Computed values

| crystal | system | functional | remark | sliding barrier (out of AcBbA CbBaC stacking) [meV per unit cell] | sliding barrier per area (out of AcBbA CbBaC stacking) [meV/Å²] | sliding barrier (out of AcBbA BaAcB stacking) [meV per unit cell] |
|---|---|---|---|---|---|---|
| bilayer of α-In2Se3 (fourfold side down) on α-In2Se3 (fourfold side up) sliding from AcBbA BaAcB to AcBbA CbBaC stacking | stacking notation starts at the bottom, capitals mark anions | rev-vdW-DF2 | not checked against measurements; sensitive to the choice of valence shells; a change to the β form may be easier than sliding | 26.33 | 1.848 | 15.79 |